formula, case, functional, remark, activation barrier relative to the adsorbed state [eV], TS energy relative to separated reactants [eV]
a-SiO2 with an OH site density of 4.1 sites/nm², "reaction MoCl5 → MoCl4* + Cl*, 1.45 nm² of surface per supercell", optB88-vdW//r2SCAN+rVV10, r2SCAN+rVV10 missed its lab check on barriers; one patch of a glass that a learned potential made; the slab has a lower form, 2.97, 1.79
H-passivated Si(100)-2×1 with each dimer atom bonded to one H, "reaction HfCp2Cl2 → Hf(C5H5)2Cl* + Cl* (opening one of the surface's Si-Si bonds; HfCp2Cl2 = dichlorobis(cyclopentadienyl)hafnium), 1.18 nm² of surface per supercell", rev-vdW-DF2//r2SCAN+rVV10, r2SCAN+rVV10 missed its lab check on barriers; a lower path may exist; the saddle may be that of another motion, 2.06, 1.53